Calculated properties

r²SCAN+rVV10 predicts that C12H10Cl2NNaO5 in #2 has an average Na Bader charge of 0.89 e, an average C Bader charge of 0.40 e, an average O Bader charge of -1.24 e, an average N Bader charge of -1.38 e, an average H Bader charge of 0.25 e and an average Cl Bader charge of -0.28 e.
r²SCAN gives FeP4 in #14 an average Fe Bader charge of 0.43 e and an average P Bader charge of -0.11 e.
r²SCAN predicts that AuPd3Sr2As4 in #115 has an average Sr Bader charge of 1.44 e, an average Pd Bader charge of -0.38 e, an average Au Bader charge of -0.45 e and an average As Bader charge of -0.32 e.
r²SCAN predicts that Ga2Cd3HgY3 in #189 has an average Y Bader charge of 1.61 e, an average Hg Bader charge of -1.13 e, an average Cd Bader charge of -0.35 e and an average Ga Bader charge of -1.33 e.
r²SCAN predicts that Y6P2NS3 in #12 has an average Y Bader charge of 1.80 e, an average P Bader charge of -2.02 e, an average N Bader charge of -2.07 e and an average S Bader charge of -1.56 e.
r²SCAN predicts that HfTiPd2Sn2 in Pm has an average Hf Bader charge of 1.71 e, an average Ti Bader charge of 1.47 e, an average Pd Bader charge of -1.49 e and an average Sn Bader charge of -0.10 e.
r²SCAN predicts that NpOSe in #129 has an average Np Bader charge of 2.23 e, an average O Bader charge of -1.26 e and an average Se Bader charge of -0.96 e.
r²SCAN gives YCuAuGe2 in I-4m2 an average Y Bader charge of 1.73 e, an average Cu Bader charge of 0.01 e, an average Au Bader charge of -0.88 e and an average Ge Bader charge of -0.43 e.
r²SCAN predicts that ZnNi2 in #10 has an average Ni Bader charge of -0.13 e and an average Zn Bader charge of 0.26 e.
r²SCAN gives AlSc3 in #194 an average Al Bader charge of -2.43 e.
r²SCAN gives ordered Hf2NiSb0.5P0.5 in #6 an average Hf Bader charge of 1.48 e, an average Ni Bader charge of -1.45 e, an average Sb Bader charge of -1.34 e and an average P Bader charge of -1.69 e.
r²SCAN predicts that Bi2ClF5 in #71 has an average Bi Bader charge of 2.25 e, an average Cl Bader charge of -0.70 e and an average F Bader charge of -0.76 e.
r²SCAN gives TlLiFr2F6 in #225 an average Fr Bader charge of 0.94 e, an average Li Bader charge of 0.94 e, an average Tl Bader charge of 1.88 e and an average F Bader charge of -0.78 e.
r²SCAN predicts that Pd3NiP2 in #72 has an average Ni Bader charge of 0.19 e, an average Pd Bader charge of 0.03 e and an average P Bader charge of -0.14 e.
r²SCAN gives PbSrK2F8 in #10 an average K Bader charge of 0.90 e, an average Sr Bader charge of 1.73 e, an average Pb Bader charge of 2.50 e and an average F Bader charge of -0.75 e.
r²SCAN+rVV10 predicts that PbCa2I6 in #166 has an average Ca Bader charge of 1.52 e, an average Pb Bader charge of 0.99 e and an average I Bader charge of -0.67 e.
r²SCAN predicts that PtV2Ti in #40 has an average Ti Bader charge of 1.19 e, an average V Bader charge of 0.64 e and an average Pt Bader charge of -2.46 e.
r²SCAN gives Ag4SrF12 in #229 an average Ag Bader charge of 1.44 e, an average Sr Bader charge of 1.76 e and an average F Bader charge of -0.63 e.
r²SCAN+rVV10 predicts that ordered MgTe0.2Se0.8 in #119 has an average Mg Bader charge of 1.64 e, an average Te Bader charge of -1.60 e and an average Se Bader charge of -1.65 e.
r²SCAN+rVV10 gives MnIrSe4 in P2/m an average Mn Bader charge of 1.12 e, an average Ir Bader charge of 0.27 e and an average Se Bader charge of -0.35 e.
r²SCAN+rVV10 predicts that BiGa2La in #123 has an average La Bader charge of 1.33 e, an average Ga Bader charge of -0.36 e and an average Bi Bader charge of -0.62 e.
r²SCAN+rVV10 predicts that C16H15N3O6 in #1 has an average C Bader charge of 0.35 e, an average H Bader charge of 0.18 e, an average O Bader charge of -0.98 e and an average N Bader charge of -0.78 e.
r²SCAN gives PbCs2F5 in #71 an average Cs Bader charge of 0.92 e, an average Pb Bader charge of 1.99 e and an average F Bader charge of -0.77 e.
r²SCAN+rVV10 predicts that AgLaBaTe2S in #63 has an average Ag Bader charge of 0.11 e, an average Ba Bader charge of 1.44 e, an average La Bader charge of 1.78 e, an average Te Bader charge of -1.07 e and an average S Bader charge of -1.19 e.